* the gas-phase oxidative addition Co(CH2CHCH2)(CO)2 + SiH4 → CoH(CH2CHCH2)(SiH3)(CO)2: PBE0-D3(BJ)//ωB97X-D3(BJ) (remark: the same calculation in ωB97M-V missed its lab check on activation energies; part of the path wasn't followed, so the barrier may be higher) transition-state enthalpy at 298 K (relative to the separated reactants, singlet path) -14.1 kJ/mol
* gas-phase silylation Ir(Me-amd)(CO)2 + SiH4 → Ir(SiH3)(CO)2 + HMe-amd, HMe-amd: N,N'-dimethylacetamidine, Me-amd: N,N'-dimethylacetamidinate: ωB97M-V//ωB97X-D3(BJ) (remark: not checked against measurements) transition-state enthalpy at 298 K (relative to the separated reactants, singlet path, step 2 of 2) 59.0 kJ/mol